At the hybrid DFT (HSE06) level, Hf on In's site next to interstitial F in bixbyite In2O3 (Ia-3) (charge +1, spin 1/2, on the In site with 6 O at a mean 2.19 Å, about C1 symmetry, nucleus: In with 6 O at 2.11 to 2.34 Å, 2.34 Å from the atom with the most spin) (remark: a lower, rearranged state exists) shows a Voronoi atomic spin population ρ of -0.003 electrons, a PAW-sphere s spin population of the atom of -0.002 electrons and a p-projected spin magnetization within the atom's PAW sphere of -0.003 electrons.
According to PBEsol on HSE06 geometries, palladium substituting for titanium in rutile TiO2 (charge -2, spin 1, about D2h symmetry, nucleus: Pd with 6 O at 2.10 to 2.16 Å, part of the defect and with the most spin) has a Voronoi atomic spin population ρ of 1.067 electrons.
At the r²SCAN on HSE06 geometries level, a substitutional gold impurity next to a substitutional indium impurity in Si (charge +1, spin 1/2, about Cs symmetry, nucleus: Si with 4 Si at 2.33 to 2.36 Å, 6.19 Å from the atom with the most spin, mean of 2 alike) shows a Voronoi atomic spin population ρ of 0.025 electrons.
At the hybrid DFT (HSE06) level, lanthanum substituting for zirconium next to nitrogen substituting for oxygen in HfZrO4 (Pc) (polar orthorhombic phase, Hf and Zr in alternate (001) planes, charge +1, spin 1/2, on the O site with 2 Hf and 2 Zr at a mean 2.19 Å, about C1 symmetry, nucleus: Hf with 7 O at 1.99 to 2.45 Å and 1 N at 2.14 Å, 2.14 Å from the atom with the most spin) shows a Voronoi atomic spin population ρ of -0.005 electrons and a d-orbital spin population in the atom's PAW sphere of -0.006 electrons.
According to r²SCAN on HSE06 geometries, rhenium substituting for silicon in quartz (SiO2) (P3_221) (charge 0, spin 1/2, about C2 symmetry, nucleus: Si with 4 O at 1.61 to 1.62 Å, 3.11 Å from the atom with the most spin, mean of 2 alike) has a Voronoi atomic spin population ρ of 0.006 electrons.
At the r²SCAN on HSE06 geometries level, carbon substituting for boron next to sulfur substituting for nitrogen in cubic BN (charge +1, spin 1/2, about C3v symmetry, nucleus: C with 3 N at 1.46 Å and 1 S at 1.99 Å, part of the defect and with the most spin) shows a Voronoi atomic spin population ρ of 0.491 electrons.
At the hybrid DFT (HSE06) level, lithium substituting for aluminum next to silicon substituting for aluminum in AlN (charge 0, spin 1/2, about C1 symmetry, nucleus: Si with 4 N at 1.71 to 1.80 Å, part of the defect, 3.78 Å from the atom with the most spin) shows a Voronoi atomic spin population ρ of 0.000 electrons.
According to PBEsol on HSE06 geometries, bismuth substituting for yttrium in cubic Y2O3 (charge -3, spin 1/2, on the Y site with 6 O at a mean 2.28 Å, about C1 symmetry, nucleus: Y with 6 O at 2.13 to 2.48 Å, 3.28 Å from the atom with the most spin) (remark: this charge is never the stable one) has a Voronoi atomic spin population ρ of 0.087 electrons.